First-principles data

Ta3P5 (Cmcm) by r2SCAN → ΔH_f -0.36 eV atom⁻¹